With N12, we obtain for the Ta-Ni compound Ta$_{6}$Ni$_{7}$ (#166) a N(E) within ~0.4 eV of E$_{F}$ of 1.049 states/eV per atom.
With rVV10, we obtain for Nb$_{4}$WSe$_{10}$ (niobium tungsten selenide) (#160) (+1.5% (0001) biaxial strain) a N(E) within ~0.4 eV of E$_{F}$ of 0.636 states/eV per atom, a strain energy per atom of 5.376 meV per atom and a direction-averaged in-plane stress σ$_{ip}$ (positive for tension) of 2.537 GPa.
Calculations on the Mo-Rh-Co-Ni compound Mo$_{4}$Rh$_{8}$Co$_{3}$Ni (#8) (-1% (010) biaxial strain) with DFT-r2SCAN yield a N(E) within ~0.4 eV of E$_{F}$ of 0.696 states/eV per atom, a spin polarisation of the electronic states near the Fermi level of -1.10 % and a max. atomic spin moment m$_{s}$ of 1.648 μ_B.
Calculations on Sr$_{3}$Sc$_{2}$O$_{7}$ (strontium scandium oxide) (#139) (+1.5% biaxial strain in (001), no Poisson relaxation) with DFT-r2SCAN yield a N(E) within ~0.4 eV of E$_{F}$ of 0.932 states/eV per atom, a strain energy per atom of 5.074 meV per atom and a direction-averaged in-plane stress σ$_{ip}$ (positive for tension) of 3.863 GPa.
Calculations on IrAl2BiO8 (Cmmm) with DFT (LDA) yield a N(E) within ~0.4 eV of E$_{F}$ of 0.339 states/eV per atom, a spin polarisation of the electronic states near the Fermi level of 2.40 % and a max. atomic spin moment m$_{s}$ of 0.296 μ_B.
With LDA+U, we obtain for FeCoAl$_{4}$O$_{8}$ (iron cobalt aluminum oxide) (#216) (remark: not the ground state) a N(E) within ~0.4 eV of E$_{F}$ of 0.211 states/eV per atom, a spin polarisation of the electronic states near the Fermi level of -100 % and a max. atomic spin moment m$_{s}$ of 3.542 μ_B.
Calculations on the Ta-Co-Ir compound TaCoIr (#25) with mTASK yield a N(E) within ~0.4 eV of E$_{F}$ of 0.508 states/eV per atom.
Calculations on AuSnSb (gold tin antimonide) (#198) (+2% (001) biaxial strain) with DFT-PBEsol yield a N(E) within ~0.4 eV of E$_{F}$ of 0.433 states/eV per atom, a strain energy per atom of 8.559 meV per atom and a direction-averaged in-plane stress σ$_{ip}$ (positive for tension) of 2.573 GPa.
With DFT-r2SCAN, we obtain for CoPt3Al12 (P4/mmm) (-2.25% biaxial strain in the (001) plane, other dimensions held) a N(E) within ~0.4 eV of E$_{F}$ of 0.375 states/eV per atom and a direction-averaged in-plane stress σ$_{ip}$ (positive for tension) of -8.765 GPa.
Calculations on the Mn-Pt-Al compound Mn$_{2}$PtAl$_{3}$ (#47) (90° spin spiral) with DFT-HSE06 yield a N(E) within ~0.4 eV of E$_{F}$ of 0.301 states/eV per atom and a max. atomic spin moment m$_{s}$ of 3.319 μ_B.
Calculations on TiSb$_{4}$ (titanium antimonide) (#72) (with the lattice vectors of TiBi$_{4}$) with rVV10 yield a N(E) within ~0.4 eV of E$_{F}$ of 0.718 states/eV per atom.
With mBEEF, we obtain for TaPt$_{3}$Se$_{8}$ (tantalum platinum selenide) (#12) a N(E) within ~0.4 eV of E$_{F}$ of 0.252 states/eV per atom.